{"compound": "Co substituting for Ru at the Σ3 (111)[1-10] symmetric tilt grain boundary in CsCl-type RuAl", "system": "one solute atom per 0.62 nm²", "method": "PBEsol", "remark": "not checked against measurements", "lowest segregation energy, referenced to a substitutional site in bulk RuAl (negative values favour segregation) [eV]": -0.14}